DFT results

| compound | space group | case | theory | remark | result |
|---|---|---|---|---|---|
| a-InGaZnO4 at a low density of 5.24 g/cm³ | - | Ga atom (bonded to 4 O; 3.81 Å from the defect) at an O vacancy holding one H (charge -1; as H on metal; the missing O was bonded to 1 In, 1 Ga and 1 Zn; nearest metals Zn at 1.5 Å, Ga at 1.9 Å, In at 2.2 Å, Zn at 2.7 Å and In at 3.1 Å) | r2SCAN meta-GGA | such values missed their lab check; a learned potential made the glass; metals trap two of the electrons, and in HSE06 such forms are almost never as stable as charge +1 | ⁷¹Ga quadrupole coupling constant (C_Q) 15.5 MHz; electric field gradient asymmetry parameter 0.44 |
| NH2/NH-terminated amorphous Si3N4 (4.3 NH2/nm², 4.3 NH/nm²) | - | reaction N-H* + Ru(cymene)(chd) → N-Ru(chd)(cymene·H)* (Ru(cymene)(chd) = (1,3-cyclohexadiene)(p-cymene)ruthenium), simulation cell cross-section 1.16 nm² | HSE06-D3(BJ)//r2SCAN+rVV10 | r2SCAN+rVV10 missed its lab check on barriers; a lower path may exist; crowded by its periodic images; its edge-sharing tetrahedra may be unusually reactive; one patch of a glass that a learned potential made; the saddle may be that of another motion; the slab has a lower form | reaction barrier from the adsorbed state 1.85 eV; transition-state level, with the zero of energy at the separated reactants 0.68 eV |
| otherwise H-covered Si(001)-2×1, with its top three layers of Ge | - | reaction Cl* + H* → HCl(g) (recombinative desorption) at the two atoms of one dimer (Ge-Cl and Ge-H), periodic surface cell, 2.36 nm² | transition-state theory on RPBE//r2SCAN+rVV10 | r2SCAN+rVV10 missed its lab check on barriers; the products lie above the transition state | log10 of the rate coefficient for crossing the barrier, in s⁻¹, at 400 °C 2.1; log10 of the rate coefficient for crossing the barrier, in s⁻¹, at 600 °C 4.6; log10 of the rate coefficient for crossing the barrier, in s⁻¹, at 800 °C 6.2; log10 of the rate coefficient for crossing the barrier, in s⁻¹, at 1000 °C 7.3 |
| gas-phase dissociation W(iPr)F5 → W(iPr)F4 + F | - | - | ωB97M-V//ωB97X-D3(BJ) | not checked against measurements | bond strength (BDE, 0 K) 4.21 eV |
| splitting of surface-bound SiH2Cl2 into surface-bound SiHCl2 and H on the Co/Si-terminated (100) face of CoSi already carrying 8.5 adsorbed chlorine atoms per square nanometer | - | cell cross-section 1.17 nm^2 | harmonic transition-state theory on RPBE//rev-vdW-DF2 | the surface itself rearranges; it may split as it lands; getting through the layer probably has a higher barrier; the reactant is unbound in this method, so this means little | log10 k_fwd (s⁻¹) at 200 °C -12.0; log10 k_fwd (s⁻¹) at 300 °C -7.9; log10 k_fwd (s⁻¹) at 400 °C -5.0 |
| the gas-phase protolysis RhCl(PF3)2 + N2H4 → Rh(NH2NH)(PF3)2 + HCl | - | - | transition-state theory with Eckart tunneling on PBE0-D3(BJ)//ωB97X-D3(BJ) | the same calculation in ωB97M-V missed its lab check on rates; overstated, as the saddle lies below the reactants; the pair may be trapped as a complex | log10 of the high-pressure-limit rate constant (cm³ molecule⁻¹ s⁻¹) at 100 °C -9.8; log10 of the high-pressure-limit rate constant (cm³ molecule⁻¹ s⁻¹) at 200 °C -10.1; log10 of the high-pressure-limit rate constant (cm³ molecule⁻¹ s⁻¹) at 300 °C -10.8; log10 of the high-pressure-limit rate constant (cm³ molecule⁻¹ s⁻¹) at 400 °C -11.5 |
| 4H-SiC | P63mc | interstitial Co, net spin 2 μB at charge +1 and 1 μB at charge 0, in a metastable form at charge 0 | DD-r2SCAN | one charge is never the lowest (negative U); one vibration describes it poorly; from an extrapolated curve; such barriers missed their lab check, and real ones can be far lower | classical e⁻ capture barrier (CCD curve crossing, q_initial = +1) 0.02 eV; ΔE_b for e⁻ capture (Marcus), initial charge state +1 0.01 eV; ΔE_b for h⁺ capture (Marcus), initial charge state 0 0.58 eV |
| amorphous indium-gallium oxide (1:1 In:Ga) | - | H on metal at an O vacancy holding two H (charge 0) | r2SCAN meta-GGA | such values missed their lab check, which had only other elements; a learned potential made the glass; some sites include a lasting rearrangement of the glass | average absolute value of C_Q(²H) across 8 sites 0.065 MHz; magnitude of the ²H NQCC C_Q, lowest of 8 sites 0.028 MHz; upper end of the range of ²H C_Q magnitudes at 8 sites 0.086 MHz; SD (1σ) of abs(C_Q) for ²H over 8 sites 0.021 MHz |